DFT results

Task: estimate the r²SCAN result for Ag2GeS3 [Cc].
Answer: energy of formation -0.29 eV/atom
Experiment gives Ag2GeS3 (Cmc21) a formation enthalpy of -198 kJ/mol (298 K, EMF).

Task: estimate the r²SCAN+rVV10 result for Sm2PbTe [I41/amd, tetragonal].
Answer: energy of formation -1.29 eV/atom

Task: estimate the r²SCAN result for Ho2Mn2C3 [C2/m, monoclinic].
Answer: energy of formation -0.38 eV/atom

Q: What does r²SCAN+U give for AgMn2(PO4)2 [P-1, triclinic]?
A: The energy of formation is -2.15 eV/atom.

Task: estimate the r²SCAN+rVV10 result for Sc4SiTe3 [P63/mmc, hexagonal].
Answer: energy of formation -1.25 eV/atom

Q: What does r²SCAN+rVV10 give for CdIn2Se4 [I-42m, tetragonal]?
A: The energy of formation is -0.71 eV/atom.

Q: What does r²SCAN give for Sc2BiSe [P-6m2]?
A: The energy of formation is -1.28 eV/atom.

Q: What does rev-vdW-DF2 give for tetragonal BiOCl?
A: The energy of formation is -1.43 eV/atom.
When it is measured, the formation enthalpy is -369 kJ/mol (tetragonal).